At the r²SCAN+D3(BJ) level, a sheet of γ-InSe (R3m) (1 layer) shows an ionization energy of 6.24 eV.